We ran TASK on V_O + 2 F near the m-HfO2(001)/a-SiO2 interface (0.6 Å into the a-SiO2 from interface 1) (remark: one site in one model; a metastable level in HSE06; involves a charge at which the stack's own anions bond to each other; the same calculation in HSE06 missed its lab check) and found that its transition level above valence band of monoclinic HfO2 (+2/+1) is 0.36 eV.